Computed values

Formula, Symmetry, Case, Method, Remark, Result, measured
rhombohedral GeSi₄, "R3m, rhombohedral", -, mBJ, -, hole effective mass (harmonic mean over directions) 0.237 m₀, -
monoclinic NbHf₂TiO₈, "P2, monoclinic", uniaxial strain ε = +0.75% along [010], vdW-DF-cx, "doubtful: the average over energy may be far from the value at the Fermi level itself, and can even change the other way", density of states within about 0.4 eV of the Fermi energy 0.330 states/eV per atom; spin polarization near the Fermi level 50.75 %, -
tetragonal Fe₂CaBaO₆, "P4/mmm, tetragonal", non-spin-polarized, SCAN, -, density of states within about 0.2 eV of the Fermi energy 1.359 states/eV per atom, -
Ca2AsCl, P3m1, +3% biaxial strain in the (0001) plane, LDA, -, calculated direct band gap 1.704 eV, -
monoclinic GeSi₅N₈, "Pm, monoclinic", "+2.25% (001) biaxial strain, out-of-plane dimension fixed", HSE06@PBE, -, calculated direct band gap 5.385 eV, -
hexagonal PbPt, -, -, PBE, doubtful, mean carrier speed at the Fermi energy 7.798 10⁵ m/s, -
trigonal C₇Sn, "P3m1, trigonal", -, GFN1-xTB (tight binding), doubtful: the cell is unstable against strain in DFT, C44 52.01 GPa, -
HfZrO4, Pmmn, "+2% biaxial strain in the (001) plane, other dimensions held", PET-OMAD-S+D3(BJ) (machine-learned potential), -, energy relative to the unstrained structure 15.45 meV/atom; mean in-plane stress (negative in compression) 11.10 GPa, -
rhombohedral ZrLi₂TeO₆, "R3, rhombohedral", -, LDA+SOC, -, hole effective mass (harmonic mean over directions) 2.328 m₀, -
orthorhombic HgMg₃STe₃, "Pmm2, orthorhombic", -, PET-OMat-S (machine-learned potential), -, G_VRH 12.72 GPa; Young's modulus (Voigt–Reuss–Hill average) 34.15 GPa, -
tetragonal InAg, "P4mm, tetragonal", optimized from a Cmm2 structure, MACE-MPA-0 (machine-learned potential), -, total energy with respect to the P4mm structure 0.00 meV/atom, -
cubic TiPbBa₂O₆, "Fm3̄m, cubic", -, MACE-MPA-0 (machine-learned potential), without LO-TO splitting, highest phonon wavenumber at q = 0 (without LO–TO splitting) 691 cm^-1, -
tetragonal AlIn₆BN₈, "P4̄2m, tetragonal", -, GFN1-xTB (tight binding), -, min. optical phonon freq. at Γ (imag. as negative) 72.47 cm^-1, -
Ge4Si, Imma, -, PET-MAD-S 1.6 (machine-learned potential), -, volume per atom 22.3 Å³/atom, -
Hf2Ti2NbN5, Cm, -, MACE-MPA-0 (machine-learned potential), without LO-TO splitting, highest phonon wavenumber at q = 0 (without LO–TO splitting) 554 cm^-1, -
cubic Mn (manganese), "Im3̄m, cubic", -, r²SCAN, -, C44 138.4 GPa; polycrystalline Poisson's ratio ν (Hill average) 0.360, "Mn (I-43m): Poisson's ratio = 0.24 (polycrystal, derived from measured elastic moduli)"